Simulation summary

formula; symmetry; functional; mean density of states in a window of roughly ±0.2 eV centred on EF [states/eV per atom]
ZrPd₆In; P4/mmm, No. 123; r2SCAN; 0.257